Calculated properties

formula  space group  theory  result
Mo2P2O7  C2/m, No. 12  r2SCAN+U  max. atomic moment 2.27 μB; magnetization 0.00 T; energy change from FM to the most stable non-FM ordering -16 meV per magnetic atom
Ti4NiBi2  I4/mcm, No. 140  r2SCAN+rVV10  max. atomic moment 0.44 μB; magnetization 0.00 T; absolute value of the spin polarization at EF 0.0 %; energy change from FM to the most stable non-FM ordering -10.7 meV per magnetic atom